* gas-phase dissociation Sn(SiMe3)Cl3⁺ → Sn(SiMe3)Cl2 + Cl⁺: ωB97M-V//ωB97X-D3(BJ) (remark: not checked against measurements) dissociation energy D_0 7.68 eV